[DFT-PBEsol] strontium zinc oxide SrZnO2 (Pna2_1, no. 33), (100) surface plane, thickness t = 9.4 Å: surface formation energy = 0.71 J m⁻²